DFT results

r²SCAN+U predicts that Fe2AlO4 (C2/c) has a largest atomic moment of 3.98 μB, a magnetisation of 0.16 T and a lead of parallel spins over the best other order of -70 meV per magnetic atom.

r2SCAN gives Sn$_{4}$Na$_{8}$O$_{11}$ (P1) a magnetic moment of 0.00 μB/atom.

r2SCAN gives AgScMoO5 (P-4) a magnetic moment of 0.00 μB/atom.

r2SCAN gives PdNi$_{5}$O$_{8}$ (Pmmm) a shear modulus of 77 GPa and a Young's modulus of 199 GPa.

r2SCAN gives Al$_{2}$GaCo$_{2}$Mn$_{2}$SrAs (P4mm) a largest atomic moment of 3.62 μB, a magnetisation of 0.00 T, a size of the spin polarisation at Fermi level of 0.00 % and a lead of parallel spins over the best other order of -95.6 meV per magnetic atom.

r2SCAN gives Ga$_{2}$ZnO$_{2}$ (P2$_{1}$/c) a volume of 14.3 Å³/atom.

r2SCAN gives BiSbS (P3m1) a volume of 29.9 Å³/atom.

r²SCAN+rVV10 predicts that AuVSe3 (P21/m) has a density of 7.29 g/cm³, an energy above competing phases of 20 meV/atom, a cohesive energy of 3.90 eV/atom and a states at Fermi level of 0.17 per eV per atom.